Simulation summary

DFT (PBEsol) predicts that trigonal In$_{4}$S$_{5}$ [P$\bar{3}$m1, #164] has a volume of 22.2 Å3/atom.
DFT (r2SCAN) predicts that cubic Mo$_{4}$Na$_{3}$O$_{12}$ [Im$\bar{3}$, #204] has a magnetization M of 0.00 μB/atom.
DFT (r2SCAN) predicts that orthorhombic Cs$_{5}$SiBiAs$_{2}$ [Pnma, #62] has a volume of 41.7 Å3/atom.
hybrid DFT (HSE06) gives monoclinic calcium metaniobate (CaNb$_{2}$O$_{6}$) [C2/m, #12] a calculated min. direct gap of 5.27 eV and a calculated band gap with SOC of 5.27 eV.
hybrid DFT (HSE06) gives K2TaNbO6 [R3m] a calculated min. direct gap of 3.58 eV.
vdW-DF-cx gives Au4Sn [R-3m] a magnetization M of 0.00 μB/atom.
DFT (r2SCAN) predicts that a (001)-oriented surface of tetragonal AlNb$_{6}$Ta [I4/mmm, #139] has a surface formation energy of 2.43 J/m^2.
DFT (r2SCAN) gives the (001) surface of Sc4BS3 [I4/mmm] a surface formation energy of 0.91 J/m^2.